monoclinic Ca4OSe3 (P21, no. 4), no spin
functional: r²SCAN
V/N: 27.8 Å³ per atom

niobium tin carbide MAX phase
functional: r²SCAN
V/N: 15.9 Å³ per atom

orthorhombic Ti2Sn3 (Cmce, no. 64)
functional: r²SCAN
V/N: 20.9 Å³ per atom

hexagonal Ni2HfSb (P63/mmc, no. 194)
functional: r²SCAN
V/N: 15.6 Å³ per atom